Calculated properties

| Crystal | Space group | System | Functional | Remark | Result |
|---|---|---|---|---|---|
| CdAs2 | Pna21 | (110) surface, 9.9 Å film | DFT (r2SCAN) | - | average nearest-neighbor distance 2.482 Å; geometric slab thickness excluding atomic radii 7.820 Å; shortest nearest-neighbor distance 2.400 Å |
| Mg2Zn3Se2Te3 | R3m | - | MACE-MPA-0+D3(BJ) (machine-learned potential) | without LO-TO splitting | highest phonon wavenumber at q = 0 (without LO–TO splitting) 309 cm⁻¹ |
| ordered Hg0.75Zn0.25Se0.5Te0.5 | R3m | (11-20) face, 11.0 Å slab | MACE-MPA-0 (machine-learned potential) | - | γ_surf 0.0 J m-2 |
| AlCu6Ag5 | Cm | - | BEEF-vdW | doubtful | density of states N(E) averaged over approximately EF ± 0.4 eV 0.270 states/eV per atom |
| ZrAgCu | P-6m2 | - | r2SCAN+SOC | - | density of states N(E) averaged over approximately EF ± 0.4 eV 0.624 states/eV per atom |
| Sn6V6La | P6/mmm | (10-11) face, 8.4 Å slab | DFT (r2SCAN) | - | calculated VBM–CBM gap 0.0 eV |
| NiMnSTe | R3m | neutral missing Te atom, simulation box of 28 atoms | r2SCAN+rVV10 | doubtful | mean outward displacement of first-shell atoms from the defect site -0.693 Å; largest displacement of a host atom 0.759 Å |
| MgLa2Co2 | P4/mbm | (101) surface, 8.7 Å film | hybrid DFT (HSE06) | doubtful: it includes the strain energy of another functional's geometry | γ_surf 0.6 J m-2 |
| Zn7BeTe8 | Amm2 | substitutional Hg on the Zn site (site 1 of 4), 1-in-14 replacement | hybrid DFT (HSE06) | - | calculated widest gap in the density of states around EF 2.172 eV; calculated HOMO-LUMO energy gap ΔEHL 2.172 eV |
| HfAs | Cmcm | - | DFT (r2SCAN) | - | unit-cell edge length a 3.607 Å; b 9.770 Å; unit-cell parameter c 13.18 Å; density 10.87 g/cc; average nearest-neighbor distance 2.677 Å; shortest nearest-neighbor distance 2.611 Å |
| USbTe | P4/nmm | (100) face, 8.5 Å slab | DFT (r2SCAN) | - | vacuum work function 4.3 eV |
| Fe2Pt3Al | Cmmm | (010) surface, 17.5 Å film | HISS | - | net spin moment 1.2 μB per atom |